r2SCAN+rVV10 predicts that GaMe3 adsorbed on fluorinated bixbyite Y2O3(111), with 9.3 F per nm² (coverage 0.52 per nm², intact) (remark: one of several forms of this termination) has a min. d(C–Y), adsorbate C to surface Y of 2.89 Å, a min. d(Ga–O), adsorbate Ga to surface O of 1.99 Å and a largest change in d(Ga–C) from the free to the adsorbed molecule of 0.068 Å.